{"compound": "gas-phase ligand exchange Hf(N(CH3)2)3Cp + AlCl3 → Hf(N(CH3)2)3Cl + AlCpCl2", "method": "ωB97X-D3(BJ)", "interatomic distance R(Hf-Cl) of the newly created bond in the first product [angstrom]": 2.41, "Mayer's bond order for the new hafnium-chlorine bond in the first-listed product": 1.01, "first product's Hirshfeld charge on hafnium [e]": 0.65, "Al-C distance (new bond, second product) [angstrom]": 2.19, "second-product Mayer bond order for the newly created Al–C bond": 2.18, "Hirshfeld atomic charge of Al in the second reaction product [e]": 0.46}